First-principles data

With rev-vdW-DF2, we obtain for SiH$_{3}$F(ads) → SiH$_{3}$(ads) + F(ads) on tetragonal MoSi$_{2}$(110) (Mo/Si termination) (remark: it probably has a faster way to split) a breaking F-Si bond distance at the TS of 2.29 Å, a magnitude of the TS imaginary frequency with the slab atoms held fixed of 152 cm⁻¹, a Bader charge on the adsorbate in the transition state (net) of -0.67 e and a ZPE correction to the forward barrier of 0.02 eV.

With rev-vdW-DF2, we obtain for the breakup of surface-bound SiF$_{2}$ into surface-bound SiF and F fragments on (021)-oriented, Si-terminated C49 TiSi$_{2}$ (crystal axes chosen so that a < c < b) a breaking F-Si bond distance at the TS of 1.85 Å, a magnitude of the TS imaginary frequency with the slab atoms held fixed of 132 cm⁻¹, a Bader charge on the adsorbate in the transition state (net) of -0.61 e and a ZPE correction to the forward barrier of -0.04 eV.